Si (silicon), defect pair of S at a substitutional site and an O interstitial defect, charge +1, spin 1/2, about C1 symmetry, nucleus: S with 3 Si at 2.26 to 2.36 Å, part of the defect, 2.93 Å from the atom with the most spin by r2SCAN on HSE06 geometries → quadrupole coupling eQVzz/h of ³³S 14.4 MHz, net spin on the atom (in its Voronoi cell) 0.058 electrons
bixbyite In2O3 (space group Ia-3), S on O's site, charge +3, spin 1/2, about C1 symmetry, nucleus: S with 1 O at 1.59 Å and 3 In at 2.51 to 2.63 Å, part of the defect and with the most spin by DD-PBE0 on HSE06 geometries (remark: this charge is never the stable one) → quadrupole coupling eQVzz/h of ³³S 45.7 MHz, net spin on the atom (in its Voronoi cell) 0.450 electrons